Computed values

| Crystal | Case | Functional | Remark | Result |
|---|---|---|---|---|
| clean TiN(100) surface | bis(ethylcyclopentadienyl)ruthenium adsorbed on a full inhibitor layer of trichloro(propyl)silane (bound by Si(nPr)Cl3 → SiC3H7Cl2* + Cl*; 1.7 per nm²), less one molecule per cell,, cell footprint 1.78 nm² | transition-state theory on r2SCAN+rVV10 | not checked against measurements; with estimated vibrations | k_B T² d ln k_des/dT for molecular desorption at 250 °C 1.53 eV; log10 of the attempt frequency for molecular desorption in s⁻¹ at 250 °C 18.2; log10 of the molecular desorption rate constant in s⁻¹ at 150 °C 0.0; log10 of the molecular desorption rate constant in s⁻¹ at 250 °C 3.5; log10 of the molecular desorption rate constant in s⁻¹ at 350 °C 5.8 |
| amorphous SiO2 with a methylated surface, used as a model of SiOCH, having 2.8 Si-CH3 and 1.4 OH per square nanometer | TiI4 adsorbed, cell footprint 1.45 nm² | transition-state theory on HSE06-D3(BJ)//r2SCAN+rVV10 | not checked against measurements; one patch of a glass that a learned potential made; the slab may have a lower form | k_B T² d ln k_des/dT for molecular desorption at 250 °C 0.80 eV; log10 of the molecular desorption rate constant in s⁻¹ at 150 °C 7.7; log10 of the molecular desorption rate constant in s⁻¹ at 250 °C 9.6; log10 of the molecular desorption rate constant in s⁻¹ at 350 °C 10.8; log10 of the molecular desorption rate constant in s⁻¹ at 450 °C 11.7 |
| monoclinic ZrO2(-111), hydroxylated (4.5 bridging OH per nm²) | tricarbonyl(trimethylenemethane)ruthenium adsorbed on a full inhibitor layer of butanal (bound by butanal + H* → C4H9O*; 3.0 per nm²), less one molecule per cell,, cell footprint 1.33 nm² | transition-state theory on optB88-vdW//r2SCAN+rVV10 | not checked against measurements; with estimated vibrations | k_B T² d ln k_des/dT for molecular desorption at 250 °C 1.07 eV; log10 of the molecular desorption rate constant in s⁻¹ at 150 °C 5.5; log10 of the molecular desorption rate constant in s⁻¹ at 250 °C 8.0; log10 of the molecular desorption rate constant in s⁻¹ at 350 °C 9.6 |
| bare Ru(0001) | bis(ethylcyclopentadienyl)ruthenium adsorbed on a full inhibitor layer of methoxytrimethylsilane (bound by SiMe3(OMe) → SiC4H11O* + ½ H2; 2.5 per nm²), 1.57 nm² cell | transition-state theory on optB88-vdW//r2SCAN+rVV10 | not checked against measurements; with estimated vibrations | k_B T² d ln k_des/dT for molecular desorption at 250 °C 0.74 eV; log10 of the molecular desorption rate constant in s⁻¹ at 150 °C 9.4; log10 of the molecular desorption rate constant in s⁻¹ at 250 °C 11.1; log10 of the molecular desorption rate constant in s⁻¹ at 350 °C 12.2 |
| clean Pt(111) | tricarbonyl(trimethylenemethane)ruthenium adsorbed on a full inhibitor layer of aniline (bound by aniline → aniline*; 1.8 per nm²), less one molecule per cell,, cell footprint 1.67 nm² | transition-state theory on optB88-vdW//r2SCAN+rVV10 | not checked against measurements; with estimated vibrations | k_B T² d ln k_des/dT for molecular desorption at 250 °C 3.41 eV; log10 of the molecular desorption rate constant in s⁻¹ at 150 °C -21.7; log10 of the molecular desorption rate constant in s⁻¹ at 250 °C -13.9; log10 of the molecular desorption rate constant in s⁻¹ at 350 °C -8.7 |
| amorphous Ta2O5 film surface with an areal OH density of 4.7/nm² | MoO2Cl2 adsorbed on a full inhibitor layer of butylphosphonic acid (bound by BuPO3H2 + OH* → PC4H10O3* + H2O; 4.7 per nm²), less one molecule per cell,, cell footprint 1.27 nm² | transition-state theory on HSE06-D3(BJ)//r2SCAN+rVV10 | not checked against measurements; one patch of a glass that a learned potential made; the reference layer relaxed to a lower form; the slab has a lower form; with estimated vibrations | k_B T² d ln k_des/dT for molecular desorption at 400 °C 1.28 eV; log10 of the molecular desorption rate constant in s⁻¹ at 250 °C 5.5; log10 of the molecular desorption rate constant in s⁻¹ at 400 °C 8.3; log10 of the molecular desorption rate constant in s⁻¹ at 550 °C 10.0 |
| beta-Si3N4 (0001) with 6.0 OH and 6.0 NH groups per nm² | (1-ethyl-1,4-cyclohexadiene)(ethylbenzene)ruthenium adsorbed, cell footprint 1.50 nm² | transition-state theory on HSE06-D3(BJ)//r2SCAN+rVV10 | not checked against measurements; the slab has a lower form | k_B T² d ln k_des/dT for molecular desorption at 250 °C 0.83 eV; log10 of the molecular desorption rate constant in s⁻¹ at 150 °C 8.4; log10 of the molecular desorption rate constant in s⁻¹ at 250 °C 10.4; log10 of the molecular desorption rate constant in s⁻¹ at 350 °C 11.6; log10 of the molecular desorption rate constant in s⁻¹ at 450 °C 12.5 |
| clean W(110) | tetrakis(dimethylamido)hafnium adsorbed on a full inhibitor layer of hexafluoroacetylacetone (enol) (bound by Hhfac → C5HO2F6* + ½ H2; 2.0 per nm²), less one molecule per cell,, cell footprint 1.48 nm² | transition-state theory on optB88-vdW//r2SCAN+rVV10 | not checked against measurements; with estimated vibrations | k_B T² d ln k_des/dT for molecular desorption at 250 °C 1.54 eV; log10 of the molecular desorption rate constant in s⁻¹ at 150 °C 5.3; log10 of the molecular desorption rate constant in s⁻¹ at 250 °C 8.8; log10 of the molecular desorption rate constant in s⁻¹ at 350 °C 11.2 |
| amorphous HfO2 film surface with an areal OH density of 6.7/nm² | HfCl4 adsorbed on a full inhibitor layer of butanethiol (bound by BuSH + OH* → C4H9S* + H2O; 3.3 per nm²), less one molecule per cell,, cell footprint 1.19 nm² | transition-state theory on optB88-vdW//r2SCAN+rVV10 | not checked against measurements; one patch of a glass that a learned potential made; with estimated vibrations | k_B T² d ln k_des/dT for molecular desorption at 250 °C 1.70 eV; log10 of the molecular desorption rate constant in s⁻¹ at 150 °C -3.2; log10 of the molecular desorption rate constant in s⁻¹ at 250 °C 0.7; log10 of the molecular desorption rate constant in s⁻¹ at 350 °C 3.3 |
| SiC (4H polytype, (0001) surface, one OH bound to each top Si) | HfCl4 adsorbed, cell footprint 0.98 nm² | transition-state theory on optB88-vdW//r2SCAN+rVV10 | not checked against measurements; on the hexagonally stacked one of this polytype's two terraces | k_B T² d ln k_des/dT for molecular desorption at 250 °C 1.01 eV; log10 of the molecular desorption rate constant in s⁻¹ at 150 °C 6.0; log10 of the molecular desorption rate constant in s⁻¹ at 250 °C 8.3; log10 of the molecular desorption rate constant in s⁻¹ at 350 °C 9.9; log10 of the molecular desorption rate constant in s⁻¹ at 450 °C 11.0 |
| clean Cu(111) | (cyclopentadienyl)tris(dimethylamido)hafnium adsorbed on a full inhibitor layer of HCOOH (bound by HCOOH → CHO2* + ½ H2; 6.7 per nm²), less one molecule per cell,, cell footprint 1.48 nm² | transition-state theory on r2SCAN+rVV10 | not checked against measurements; the inhibitors move aside, over an unknown barrier; with estimated vibrations | k_B T² d ln k_des/dT for molecular desorption at 250 °C 1.02 eV; log10 of the attempt frequency for molecular desorption in s⁻¹ at 250 °C 19.5; log10 of the molecular desorption rate constant in s⁻¹ at 150 °C 7.3; log10 of the molecular desorption rate constant in s⁻¹ at 250 °C 9.7; log10 of the molecular desorption rate constant in s⁻¹ at 350 °C 11.2 |
| AlN(0001) with every outermost Al atom capped, 75% by NH2 and 25% by NH3 | acetic acid adsorbed, cell footprint 1.00 nm² | transition-state theory on r2SCAN+rVV10 | not checked against measurements; the polar slab has an unscreened field | k_B T² d ln k_des/dT for molecular desorption at 250 °C 0.56 eV; log10 of the attempt frequency for molecular desorption in s⁻¹ at 250 °C 16.6; log10 of the molecular desorption rate constant in s⁻¹ at 150 °C 9.9; log10 of the molecular desorption rate constant in s⁻¹ at 250 °C 11.2; log10 of the molecular desorption rate constant in s⁻¹ at 350 °C 12.0; log10 of the molecular desorption rate constant in s⁻¹ at 450 °C 12.6 |